amorphous HfO₂ with 6.7 F atoms/nm², Ga atom (bonded to 3 C, and to O of the surface) of intact adsorbed GaMe3, surface coverage 0.84 nm⁻² / r2SCAN+rVV10 (remark: one small patch, and a learned potential made the glass; the surface is metastable, as it has a lower form) / d_min(Ga–C) 1.94 angstrom / longest Ga–C bond length 2.04 angstrom / bond length between adsorbate Ga and surface O 2.12 angstrom / height h above the top non-H atom of the adsorbate-free slab -1.1 angstrom
Cl₂/Si₀.₅Ge₀.₅(100) with OH bonded to the dimer Si and H bonded to the dimer Ge, alternating from side to side along the row, adsorbed without dissociation, 0.82/nm² / HSE06-D3//r2SCAN+rVV10 (remark: not checked against measurements; one random arrangement of the alloy; at best metastable, as a reacted form is lower in r2SCAN+rVV10) / electronic adsorption energy ΔE_ads, exothermic negative -0.37 eV
4H-SiC in P63mc, vanadium (V, which isn't a vacancy) on Si's site next to interstitial F, 4H polytype, charge +2, on the Si site with 4 C at 1.88 to 1.89 Å / r²SCAN / Q_C (Bader, single atom at r = 3.6 Å from the defect centre) -2.71 e / Q_Si (Bader, single atom at r = 5.0 Å from the defect centre) 2.71 e
TS2, oxidation of Si-Si by the HO₂⁻ ion in water, cluster Si(SiH₃)(OH)₂-SiH₃ (silicon model), no further explicit waters, etchant at 1 mol/L, multistep oxidation; at this point: Si-O forms, Si-Si breaks and O-O breaks / B3LYP-D4/C-PCM / d(Si–Si) for the bond to the leaving group 2.494 angstrom / magnitude of the imaginary vibrational frequency 359 1/cm
amorphous Ga-Zn oxide (Ga:Zn = 5:1), O atom (bonded to 3 Ga; 3.37 Å from the defect) at an O vacancy (charge 0; the missing O was bonded to 3 Ga; nearest metals Ga at 1.5 Å, Ga at 1.7 Å, Ga at 2.9 Å, Ga at 3.0 Å and Zn at 3.5 Å) / HSE06 on r2SCAN geometries (remark: such values missed their lab check; a learned potential made the glass) / NQCC C_Q for ¹⁷O -3.39 MHz
diamond cubic Si in Fd3̄m, Te at a substitutional site adjacent to S at a substitutional site (Te_Si–S_Si), charge +1, spin 1/2, about Cs symmetry, nucleus: Si with 4 Si at 2.35 to 2.36 Å, 3.87 Å from the atom with the most spin / HSE (remark: probably depends on the cell's size; sensitive to the k-mesh; the isotropic part lacks core polarization) / ²⁹Si HFC A_xx (principal value of smallest magnitude) -17.5 MHz / ²⁹Si hyperfine parameter A_2 (principal values ordered by magnitude) -17.7 MHz / largest-magnitude principal value of the ²⁹Si hyperfine tensor -19.5 MHz
reaction H2* + F* → HF* + H* on Si-terminated ZrSi2(021) (axes c < a < b) / optB88-vdW//rev-vdW-DF2 (remark: not checked against measurements) / reaction energy at infinite separation of the adsorbed species 0.67 eV
sapphire (Al₂O₃), Pt-on-Al substitution (Pt_Al), net spin moment: 1 μB for charge -4, 0 μB for charge -5 / HSE (remark: it has rearranged away from the named sites; one charge is never the lowest (negative U); the same atoms are lower as another defect; an unsure charge correction; one vibration describes it poorly; such values missed their lab check) / S (q = -4, from the q = -5 geometry) 39 / ħΩ (charge -4, -4/-5 configuration coordinate) 42 meV / S (q = -5, from the q = -4 geometry) 42 / ħΩ (charge -5, -4/-5 configuration coordinate) 49 meV / FWHM at 0 K of the luminescence from hole capture by a centre of charge -5 0.51 eV
GaSb (F-43m) with Se on 6.25% of the Sb sites (1.1×10²¹ cm⁻³), periodic array of neutral dopants, at the undoped r2SCAN+rVV10 lattice, no spin-orbit coupling / r²SCAN (remark: not checked against measurements) / height of the L valley above the bottom of the conduction band in the pure host 0.195 eV / change in L-valley energy upon doping, measured from the conduction band edge 0.236 eV / energy of the Δ valley (0.81 of the way from Γ to X) above the conduction band minimum in the undoped host 0.559 eV / (E_Δ − E_c)_doped − (E_Δ − E_c)_undoped for the conduction valley at k = 0.81 ΓX 0.266 eV
CH₃CH₂O on MeCp-covered Ru(0001) (MeCp coverage 1.9 nm⁻²), slab area 1.59 × 10⁻¹⁴ cm² per cell / rev-vdW-DF2 / minimum adsorbate–surface O–Ru distance 2.16 angstrom / maximum C-H bond length within the adsorbate 1.11 angstrom / C–C bond length in the adsorbate 1.52 angstrom / internal C-O bond length of the adsorbate 1.43 angstrom
a-In–Ga–Zn–O with cation ratio In:Ga:Zn = 1:2:1, O atom (bonded to 1 In and 2 Ga; to 1 In, 2 Ga and 1 Zn without the defect; 2.00 Å from the defect) at an O vacancy (charge +2; the missing O was bonded to 1 In and 2 Ga; nearest metals Ga at 2.1 Å, Ga at 2.3 Å, In at 3.2 Å, In at 3.4 Å and Ga at 3.5 Å) / r²SCAN (remark: not checked against measurements; a learned potential made the glass; the structure isn't a minimum in HSE06; includes a lasting rearrangement of the glass; without the cell's charged background, about 0.2 eV higher per unit of positive charge; with the core hole its sign may differ) / initial-state contribution to the O 1s binding energy shift from the average over O atoms in the defect-free film -0.03 eV / initial-state O 1s core-level binding energy shift relative to the same atom in the defect-free structure 0.24 eV
fluorine-modified α-quartz SiO₂(0001), obtained from the bare siloxane-terminated surface by replacing 2.8 O/nm² with 2 F apiece, removal of one surface atom as SiF4(g), periodic surface cell, 1.44 nm² in area / rev-vdW-DF2//r2SCAN+rVV10 (remark: not checked against measurements; an upper bound) / minimum removal energy over the sites sampled, any ligands coming from the surface 6.08 eV